DFT results

SrCaCoF7 (Pnma) by r²SCAN+U => electric field gradient Vzz at Sr 7.48 ×10²¹ V/m², EFG asymmetry (Sr) 0.04, Sr quadrupolar coupling magnitude 55.1 MHz, Sr NQR frequency ν_NQR (highest line) 9.19 MHz, electric field gradient Vzz at Ca -1.68 ×10²¹ V/m², EFG asymmetry (Ca) 0.32
C6H7ClO3 (Pnma) by r²SCAN+rVV10 => electric field gradient Vzz at Cl 6.32 ×10²¹ V/m², EFG asymmetry (Cl) 0.36, Cl quadrupolar coupling magnitude 12.5 MHz, Cl NQR frequency ν_NQR (highest line) 6.38 MHz
Zr5Ru4Pd (P4/mmm) by r2SCAN => electric field gradient Vzz at Pd -2.56 ×10²¹ V/m², EFG asymmetry (Pd) 0.00, Pd quadrupolar coupling magnitude 40.9 MHz, Pd NQR frequency ν_NQR (highest line) 12.3 MHz
Mo2CoB2 (Immm) by r2SCAN => electric field gradient Vzz at Mo 0.31 ×10²¹ V/m², EFG asymmetry (Mo) 0.13, Mo quadrupolar coupling magnitude 0.163 MHz, Mo NQR frequency ν_NQR (highest line) 0.049 MHz, electric field gradient Vzz at Co 3.46 ×10²¹ V/m², EFG asymmetry (Co) 0.85
LaCo4Sn6 (I-42m) by r2SCAN => electric field gradient Vzz at La 12.9 ×10²¹ V/m², EFG asymmetry (La) 0.00, La quadrupolar coupling magnitude 64.5 MHz, La NQR frequency ν_NQR (highest line) 13.8 MHz, electric field gradient Vzz at Co -1.31 ×10²¹ V/m², EFG asymmetry (Co) 0.71
LaTeF (P-6m2) by r2SCAN => electric field gradient Vzz at F -5.31 ×10²¹ V/m², EFG asymmetry (F) 0.00
Rh2ZnAl (Pmma) by r2SCAN => electric field gradient Vzz at Zn -0.87 ×10²¹ V/m², EFG asymmetry (Zn) 0.99, Zn quadrupolar coupling magnitude 2.58 MHz, Zn NQR frequency ν_NQR (highest line) 0.684 MHz, electric field gradient Vzz at Al 0.48 ×10²¹ V/m², EFG asymmetry (Al) 0.98
ScZrCS (P-3m1) by r2SCAN => electric field gradient Vzz at Sc 0.58 ×10²¹ V/m², EFG asymmetry (Sc) 0.00, Sc quadrupolar coupling magnitude 3.10 MHz, Sc NQR frequency ν_NQR (highest line) 0.665 MHz, electric field gradient Vzz at Zr 0.19 ×10²¹ V/m², EFG asymmetry (Zr) 0.00
GdYScSbO7 (Imma) by r2SCAN => electric field gradient Vzz at Gd -15.1 ×10²¹ V/m², EFG asymmetry (Gd) 0.99, Gd quadrupolar coupling magnitude 464 MHz, Gd NQR frequency ν_NQR (highest line) 268 MHz, electric field gradient Vzz at Y -14.0 ×10²¹ V/m², EFG asymmetry (Y) 0.46
Y4Te3S (Cmmm) by r²SCAN+rVV10 => electric field gradient Vzz at S -0.86 ×10²¹ V/m², EFG asymmetry (S) 0.41, S quadrupolar coupling magnitude 1.44 MHz, S NQR frequency ν_NQR (highest line) 0.741 MHz
potassium selenocyanate (P21/c) by r²SCAN+rVV10 => electric field gradient Vzz at N -5.41 ×10²¹ V/m², EFG asymmetry (N) 0.09, N quadrupolar coupling magnitude 2.68 MHz, N NQR frequency ν_NQR (highest line) 2.06 MHz, electric field gradient Vzz at Se 57.5 ×10²¹ V/m², EFG asymmetry (Se) 0.05
ScMgTi2N (P4/mmm) by r2SCAN => electric field gradient Vzz at Sc -5.09 ×10²¹ V/m², EFG asymmetry (Sc) 0.02, Sc quadrupolar coupling magnitude 27.1 MHz, Sc NQR frequency ν_NQR (highest line) 5.80 MHz, electric field gradient Vzz at Mg -0.08 ×10²¹ V/m², EFG asymmetry (Mg) 0.46